Within HSE06, WO3 (space group No. 60) (+3.6% strain applied along the [001] axis) (remark: doubtful) is found to have a hole mass (harmonic mean over directions) of 1.540 m_e.